Calculations on a complex of Cl incorporated on the O sublattice and La incorporated on the Zr sublattice in monoclinic ZrO$_{2}$ (space group P2$_{1}$/c, no. 14) (+1 charge state, spin-1/2, at the O site with 3 Zr neighbors at an average distance of 2.09 Å, near-C1 symmetry) with PBEsol on HSE06 geometries (remark: this charge is never the stable one) yield a net spin magnetization summed over all Cl sites of 0.18 electrons, a net spin magnetization summed over all La sites of 0.00 electrons, a net spin magnetization summed over all O sites of 0.83 electrons and a net spin magnetization summed over all Zr sites of -0.01 electrons.